With PBEsol on HSE06 geometries, we obtain for substitutional Ni on the Hf site in hafnon (HfSiO4) (charge -1, spin 3/2, about Cs symmetry, nucleus: Ni with 6 O at 1.99 to 2.13 Å, part of the defect and with the most spin) a Voronoi spin population of the atom of 1.945 electrons.

Calculations on the recoil ejection of OH from the surface of rearranged form of amorphous InGaZnO4 with OH (kick along the outward normal to the group OH as a whole, which has 2 O-Zn bonds to the surface and whose O lies 0.61 Å below the highest atom, 1.16 nm² cell at 0 K, one trajectory after a recoil of 5.342 eV) with r²SCAN molecular dynamics (remark: a learned potential made the glass) yield a surface-normal KE of OH at 7.12 fs of 4.40 eV, a surface-normal KE of OH at 15.27 fs of 2.90 eV, a surface-normal KE of OH at 24.27 fs of 1.82 eV, a surface-normal KE of OH at 37.77 fs of 1.06 eV, a surface-normal KE of OH at 52.77 fs of 0.72 eV and a surface-normal KE of OH at 72.27 fs of 0.52 eV.